Calculated properties

trigonal GaAlPAs (P3m1, No. 156), neutral arsenic-on-aluminum antisite defect, 36-atom supercell, referenced to the pure elements; DFT (PBEsol); formation enthalpy: 2.4 eV
orthorhombic Sr₂IrAuIn₄ (Amm2, No. 38), neutral indium vacancy (12-fold site), 32-atom supercell, referenced to the pure elements; r2SCAN meta-GGA; formation enthalpy: 1.8 eV
B-Ta₂O₅ (C2/c, No. 15), neutral oxygen vacancy (site 3 of 3), tantalum-rich, 28 atoms/cell; PET-OMat-S (machine-learned potential); formation enthalpy: 2.2 eV
orthorhombic MoCoP (Pnma, No. 62), neutral phosphorus vacancy, 24-atom supercell, referenced to the pure elements; MACE-MPA-0 (machine-learned potential); formation enthalpy: 3.2 eV
triclinic Ca₃Au₈Sn₃ (P-1, No. 2), neutral calcium vacancy (next to 11 Au and 5 Sn), 28-atom supercell, referenced to the pure elements; r2SCAN meta-GGA; formation enthalpy: 3.2 eV
Pd3Ni3GeSi5 (P4mm), neutral Ge vacancy, 48-atom cell, from the pure elements; DFT (PBEsol); formation enthalpy: 1.1 eV
trigonal La₂Y₃LuO₉ (P3m1, No. 156), neutral oxygen vacancy (site 6 of 9), 45-atom supercell, referenced to the pure elements; DFT (PBEsol); formation enthalpy: 6.4 eV
tetragonal FePt₄Ni₃ (P4mm, No. 99), neutral nickel vacancy (next to 2 Fe, 6 Ni and 4 Pt), 32-atom supercell, referenced to the pure elements; PET-OMat-S (machine-learned potential); formation enthalpy: 1.4 eV
SnGeTe2 (Fdd2), neutral Ge vacancy, 32-atom cell, from the pure elements; HSE06 hybrid DFT (remark: doubtful: it includes the strain energy of another functional's geometry); formation enthalpy: 0.5 eV
trigonal Hf₄SnS₇Se₃ (P3m1, No. 156), neutral hafnium vacancy (site 3 of 4), 45-atom supercell, referenced to the pure elements; rVV10; formation enthalpy: 7.0 eV
tetragonal Mg₂ZrPt₉ (P4/mmm, No. 123), neutral magnesium-on-platinum antisite defect (site 1 of 4), 24-atom supercell, referenced to the pure elements; MACE-MPA-0 (machine-learned potential); formation enthalpy: 0.6 eV
HfZr2Pd4As4 (P1), neutral As-on-Zr antisite (15-fold site), 33-atom cell, from the pure elements; HSE06 hybrid DFT (remark: doubtful: it includes the strain energy of another functional's geometry); formation enthalpy: 3.8 eV
tetragonal Ca₂RuRh₃Si₄ (P-4m2, No. 115), neutral interstitial rhodium, 30-atom supercell, referenced to the pure elements; SCAN (remark: doubtful: it includes the strain energy of another functional's geometry); formation enthalpy: 1.0 eV
tetragonal ZrPd₆Zn (P4/mmm, No. 123), neutral oxygen at an interstitial site, 32-atom supercell, referenced to the pure elements; SevenNet-l3i5 (machine-learned potential); formation enthalpy: -0.1 eV
monoclinic Ta₂NbNi₃Al₆ (Cm, No. 8), neutral niobium-on-aluminum antisite defect (site 1 of 6), 36-atom supercell, referenced to the pure elements; vdW-DF-cx (remark: doubtful: it includes the strain energy of another functional's geometry); formation enthalpy: 0.1 eV
monoclinic HfSn₃S₈ (Pm, No. 6), neutral sulfur vacancy (site 4 of 8), 24-atom supercell, referenced to the pure elements; r2SCAN meta-GGA (remark: doubtful: it includes the strain energy of another functional's geometry); formation enthalpy: 1.8 eV